Simulation summary

## Ga₃ScY₂O₉ [P6₃]
HSE06 results
mixing energy relative to YGaO₃ and ScGaO₃ in the P63cm structure: -0.370 meV/atom